First-principles data

Q: What does DFT (PBEsol) give for Ag diffusing interstitially in rutile SnO2 (path: the lowest for long-range travel along one line, charge +1) (remark: not checked against measurements)?
A: The lowest principal value of the migration dipole tensor, P_saddle − ⟨P_ground⟩ with the ground state averaged over its orientations (positive when it dilates the lattice) is -0.4 eV, the intermediate principal value of the saddle-point elastic dipole tensor relative to the orientation-averaged ground state (positive = expansive) is 1.4 eV and the highest principal value of the activation elastic dipole tensor (saddle point minus orientation-averaged ground state, positive for expansion) is 4.4 eV.

Q: What does DD-r²SCAN give for Zn migration by the interstitial mechanism in BN in F-43m (path: the lowest for long-range travel, charge 0) (remark: not checked against measurements)?
A: The lowest principal value of the migration dipole tensor, P_saddle − ⟨P_ground⟩ with the ground state averaged over its orientations (positive when it dilates the lattice) is -25.6 eV, the intermediate principal value of the saddle-point elastic dipole tensor relative to the orientation-averaged ground state (positive = expansive) is -5.3 eV and the highest principal value of the activation elastic dipole tensor (saddle point minus orientation-averaged ground state, positive for expansion) is 17.2 eV.

Q: What does r2SCAN meta-GGA give for vacancy-assisted diffusion of substitutional Cl on O sites in HfSiO4 in I41/amd (path: the lowest for long-range travel, charge +1) (remark: not checked against measurements)?
A: The lowest principal value of the migration dipole tensor, P_saddle − ⟨P_ground⟩ with the ground state averaged over its orientations (positive when it dilates the lattice) is -11.0 eV, the intermediate principal value of the saddle-point elastic dipole tensor relative to the orientation-averaged ground state (positive = expansive) is -3.9 eV and the highest principal value of the activation elastic dipole tensor (saddle point minus orientation-averaged ground state, positive for expansion) is 13.9 eV.

Q: What does r2SCAN meta-GGA give for Sn migration by the interstitial mechanism in zinc-blende InP in F-43m (path: the lowest for long-range travel, charge 0) (remark: a rival form or path lies close; this method missed its lab check)?
A: The lowest principal value of the migration dipole tensor, P_saddle − ⟨P_ground⟩ with the ground state averaged over its orientations (positive when it dilates the lattice) is -2.0 eV, the intermediate principal value of the saddle-point elastic dipole tensor relative to the orientation-averaged ground state (positive = expansive) is -0.9 eV and the highest principal value of the activation elastic dipole tensor (saddle point minus orientation-averaged ground state, positive for expansion) is 3.1 eV.

Q: What does r2SCAN meta-GGA give for Zn diffusing interstitially in magnesium oxide MgO (path: the lowest for long-range travel, charge 0) (remark: not checked against measurements)?
A: The lowest principal value of the migration dipole tensor, P_saddle − ⟨P_ground⟩ with the ground state averaged over its orientations (positive when it dilates the lattice) is -5.1 eV, the intermediate principal value of the saddle-point elastic dipole tensor relative to the orientation-averaged ground state (positive = expansive) is 0.2 eV and the highest principal value of the activation elastic dipole tensor (saddle point minus orientation-averaged ground state, positive for expansion) is 15.9 eV.

Q: What does HSE06 hybrid DFT give for vacancy-assisted diffusion of substitutional Zn on Ca sites in calcium fluoride CaF2 in Fm-3m (path: the lowest for long-range travel, charge -2) (remark: a rival form or path lies close; not checked against measurements)?
A: The lowest principal value of the migration dipole tensor, P_saddle − ⟨P_ground⟩ with the ground state averaged over its orientations (positive when it dilates the lattice) is 0.7 eV, the intermediate principal value of the saddle-point elastic dipole tensor relative to the orientation-averaged ground state (positive = expansive) is 7.8 eV and the highest principal value of the activation elastic dipole tensor (saddle point minus orientation-averaged ground state, positive for expansion) is 12.3 eV.

Task: estimate the RPBE result for vacancy-assisted diffusion of substitutional Zr on W sites in W (path: the lowest for long-range travel) (remark: the same calculation in PBEsol missed its lab check).
Answer: lowest principal value of the migration dipole tensor, P_saddle − ⟨P_ground⟩ with the ground state averaged over its orientations (positive when it dilates the lattice) -4.1 eV, intermediate principal value of the saddle-point elastic dipole tensor relative to the orientation-averaged ground state (positive = expansive) 3.1 eV and highest principal value of the activation elastic dipole tensor (saddle point minus orientation-averaged ground state, positive for expansion) 5.1 eV

Task: estimate the r2SCAN meta-GGA result for vacancy-assisted diffusion of substitutional Sn on Ga sites in gallium phosphide GaP (path: the lowest for long-range travel, charge -2) (remark: a rival form or path lies close; not checked against measurements).
Answer: lowest principal value of the migration dipole tensor, P_saddle − ⟨P_ground⟩ with the ground state averaged over its orientations (positive when it dilates the lattice) -4.1 eV, intermediate principal value of the saddle-point elastic dipole tensor relative to the orientation-averaged ground state (positive = expansive) 0.0 eV and highest principal value of the activation elastic dipole tensor (saddle point minus orientation-averaged ground state, positive for expansion) 5.7 eV

Q: What does HSE06 hybrid DFT give for S diffusing interstitially in zinc oxide ZnO (path: the lowest for long-range travel within one plane, charge +2) (remark: a rival form or path lies close; not checked against measurements)?
A: The lowest principal value of the migration dipole tensor, P_saddle − ⟨P_ground⟩ with the ground state averaged over its orientations (positive when it dilates the lattice) is -8.2 eV, the intermediate principal value of the saddle-point elastic dipole tensor relative to the orientation-averaged ground state (positive = expansive) is -5.7 eV and the highest principal value of the activation elastic dipole tensor (saddle point minus orientation-averaged ground state, positive for expansion) is -3.3 eV.

Task: estimate the HSE06 hybrid DFT result for Ca diffusing interstitially in zircon (ZrSiO4) (path: the lowest for long-range travel along one line, charge +2) (remark: not checked against measurements).
Answer: lowest principal value of the migration dipole tensor, P_saddle − ⟨P_ground⟩ with the ground state averaged over its orientations (positive when it dilates the lattice) -2.9 eV, intermediate principal value of the saddle-point elastic dipole tensor relative to the orientation-averaged ground state (positive = expansive) -1.0 eV and highest principal value of the activation elastic dipole tensor (saddle point minus orientation-averaged ground state, positive for expansion) 1.6 eV

Q: What does DFT (PBEsol) give for Ti diffusing interstitially in bixbyite Y2O3 (path: the lowest for long-range travel, charge +4) (remark: depends on the cell's size; not checked against measurements)?
A: The lowest principal value of the migration dipole tensor, P_saddle − ⟨P_ground⟩ with the ground state averaged over its orientations (positive when it dilates the lattice) is -13.8 eV, the intermediate principal value of the saddle-point elastic dipole tensor relative to the orientation-averaged ground state (positive = expansive) is -0.5 eV and the highest principal value of the activation elastic dipole tensor (saddle point minus orientation-averaged ground state, positive for expansion) is 12.6 eV.

Q: What does DD-r²SCAN give for As diffusing interstitially in Si2N2O in Cmc21 (path: the lowest for long-range travel along one line, charge +1) (remark: a change of spin could lower the barrier; a rival form or path lies close; not checked against measurements)?
A: The lowest principal value of the migration dipole tensor, P_saddle − ⟨P_ground⟩ with the ground state averaged over its orientations (positive when it dilates the lattice) is -4.2 eV, the intermediate principal value of the saddle-point elastic dipole tensor relative to the orientation-averaged ground state (positive = expansive) is 0.1 eV and the highest principal value of the activation elastic dipole tensor (saddle point minus orientation-averaged ground state, positive for expansion) is 4.1 eV.